Simulation summary

1. Ti2Pd2InSb (titanium palladium indium antimonide) (Fdd2), neutral Ti_i, 24-atom cell: HISS calculated gap between the highest occupied and lowest unoccupied levels 0.000 eV, total spin moment per cell 4 Bohr magnetons, largest atomic spin magnetic moment 1.334 Bohr magnetons
2. B-Ta2O5, Ir_Ta, 25% Ir: r²SCAN+D3(BJ) total spin moment per cell 2 Bohr magnetons, largest atomic spin magnetic moment 0.880 Bohr magnetons
3. pyrite-type PbO2 (Pa-3): OFR2 (remark: doubtful: it includes the strain energy of another functional's geometry) formation energy from the elements -0.92 eV/atom [expt.: PbO2 (rutile, P42/mnm): formation enthalpy = -277 kJ/mol (298 K)]
4. Mg2ZnBN3 (P63/mmc): MACE-MPA-0 (machine-learned potential) formation energy from the elements -0.76 eV/atom
5. Eu2CN2Cl2 (C2/m), (100)-oriented surface, 4.7 Å film: HSE12 largest atomic spin magnetic moment 6.825 Bohr magnetons
6. Ni8P (nickel phosphide) (I4/mmm): r2SCAN meta-GGA (remark: doubtful) minimum optical phonon frequency ω_min at the Γ point (imaginary modes negative) 149.9 cm⁻¹
7. TiNb2Ru3 intermetallic (P4/mmm), (110)-oriented surface, 8.6 Å film: r²SCAN+SOC workfunction 4.44 eV
8. Fe2Co intermetallic (I4/mmm), (110)-oriented surface, 9.9 Å film: HSE12s (remark: doubtful: the cells may be in different spin or electronic states, so their differences needn't come from the stated change) electronic DOS in a window of about ±0.2 eV centered on the Fermi energy 0.272 states/eV per atom, near-EF spin polarization -5.18 %, largest atomic spin magnetic moment 3.372 Bohr magnetons
9. Y2Fe3RuAs2P2 (C2): DFT (PBEsol) electronic DOS in a window of about ±0.4 eV centered on the Fermi energy 0.543 states/eV per atom, ΔH_mix relative to YRu2AsP (I4mm) and YFe2AsP (I4mm) 17.30 meV per atom
10. Ti2WAl intermetallic (Fm-3m), neutral V_W, 32-atom cell, from the pure elements: r2SCAN meta-GGA defect formation enthalpy ΔHf 1.20 eV
11. VPdS2 (P-6m2): rev-vdW-DF2 electronic DOS in a window of about ±0.4 eV centered on the Fermi energy 0.629 states/eV per atom
12. Zr4CN3 (P4/mmm), (110) surface, 9.2 Å film: DFT-LDA calculated band gap 0.00 eV